First-principles data

DFT (r2SCAN) gives ErPd3S4 (Pm-3n) a heat of formation of -1.0 eV per atom.
r²SCAN + spin-orbit coupling predicts that Pd$_{2}$Ni$_{2}$TiHf$_{2}$As$_{4}$ (Pm) (remark: The undoped crystal's own electrons and holes change the coefficient by 10 μV/K or more up to 10²⁰ per cm³ at 300 K, up to 10²¹ at 600 K and up to 10²¹ at 900 K, and the second set's often at heavier doping and lower temperature too. Those values, of which some even have their sign reversed, hang on the overlap, and on giving electrons and holes the same relaxation time. r2SCAN can close a real gap. HSE06 gives these bands no gap) has an intrinsic carrier concentration at 300 K of 1.5e+20 per cm³, an intrinsic carrier concentration at 600 K of 2.9e+20 per cm³ and an intrinsic carrier concentration at 900 K of 5.3e+20 per cm³.